First-principles data

With HSE06 hybrid DFT, we obtain for Re on Al's site in α-Al2O3 (R-3c) (charge +1, spin 3/2, about C3 symmetry, nucleus: Al with 6 O at 1.85 to 1.97 Å, 3.3 Å from the atom with the most spin, mean of 3 alike) an e²qQ/h of ²⁷Al of 1.78 MHz, a ηQ of 0.07, a Voronoi atomic spin population ρ of 0.005 electrons, a s-orbital spin population in the atom's PAW sphere of 0.002 electrons, a p-projected spin magnetization within the atom's PAW sphere of 0.002 electrons and an integrated d spin density inside the atomic PAW sphere of 0.001 electrons.

With PBEsol on HSE06 geometries, we obtain for a Cr-for-Al substitution (Cr_Al) in wurtzite aluminum nitride (charge -2, spin 5/2, about C3v symmetry, nucleus: Al with 4 N at 1.81 to 1.92 Å, 3.09 Å from the atom with the most spin, mean of 6 alike) an e²qQ/h of ²⁷Al of -6.86 MHz and a Voronoi atomic spin population ρ of 0.040 electrons.